Calculated properties

Be2Ge2P3Sb (C2), fixed Be2Ge2P3As cell
functional: PET-MAD-S 1.6 (machine-learned potential)
Hill-averaged shear modulus GH: 55.68 GPa
E_Hill: 139.9 GPa
ν (Hill average): 0.256
polycrystalline longitudinal sound velocity: 6.266 km s⁻¹
transverse elastic wave velocity in the polycrystal: 3.587 km s⁻¹
elastic Debye temperature θD: 451.6 K

PdVTa4 (Amm2), +3% [100] uniaxial strain
functional: SOGGA
volume: 16.4 Å³/atom

NiSeTe (P213), at 5 GPa
functional: DFT-PBEsol
volume: 17.8 Å³/atom

C24H20ClNO2Te2 (P-1)
functional: r2SCAN+D3(BJ)
bulk elastic modulus: 8 GPa

Hf4Si2CN (P-3m1)
functional: DFT (LDA)
formation enthalpy: -1.21 eV per atom

Sn4SSe2Te (R3m)
functional: DFT-r2SCAN
remark: doubtful: the gap is so narrow that the bands may be inverted
reciprocal of the direction-averaged inverse hole effective mass: 0.302 mₑ

orthorhombic silicon disulfide, (010) in-plane biaxial strain of -4.5%, no out-of-plane cell relaxation
functional: HSE06+D3
calculated energy band gap: 3.84 eV

SrPdBr6 (R-3), +1% uniaxial strain along [1-100]
functional: DFT-r2SCAN
calculated energy band gap: 0.97 eV

Sn3Zn3TaZr2Mg3 (P-1), ordered P-1 structure with 44% unlike-atom pairs
functional: DFT-PBEsol
volume: 18.7 Å³/atom

ordered InTe0.5Se0.5 (P3m1)
functional: HSE06+D3
calculated lowest direct band-gap energy E_dir: 0.851 eV

O1-nickel dioxide
functional: mTASK
conduction-band effective mass: 1.09 mₑ

Pb2BaTe3 (P-3m1), biaxial ε∥ = -0.5%, (0001) plane
functional: DFT-PBEsol
volume: 36.0 Å³/atom